DFT results

- MgZn2CdO4 [Pm]: SCAN directionally averaged hole effective mass (harmonic mean) 0.641 m0, ΔE_mix vs. Amm2 MgZn3O4 and Amm2 MgCd3O4 21.09 meV atom⁻¹
- wurtzite cadmium monosulfide, Au dopant on a Cd site (Au_Cd), 1 of 18 replaced: DFT (r2SCAN) net spin magnetic moment per cell 0.998 μB, largest local magnetic moment (spin contribution) 0.273 μB
- GaAlB4N6 [P3m1]: AM05 (remark: doubtful: it includes the strain energy of another functional's geometry) formation energy per atom -1.0 eV per atom
- Be2PI [R3m], nanosheet, 1 ML: PBEsol+SOC (remark: doubtful) electron affinity χ 3.8 eV
- InAlSb2 [R3m], Pb substituting for Al, 1 in 7: DFT (PBE) (remark: doubtful: it includes the strain energy of another functional's geometry) ΔE_sub 0.9 eV
- Mg3Sn, (0001) film, about 10 Å thick, with Ag for the outermost Mg: DFT-LDA (remark: doubtful) electronic DOS in a window of about ±0.2 eV centered on the Fermi energy 0.435 states/eV per atom
- Ta2NbN3 [P-6], neutral Ta monovacancy (V_Ta) (6-fold site), 36-site supercell, all Δμ = 0 relative to the elemental phases: DFT-LDA formation enthalpy 4.6 eV
- HgZnBiBr [P3m1]: DFT (PBE) electronic DOS in a window of about ±0.2 eV centered on the Fermi energy 0.195 states/eV per atom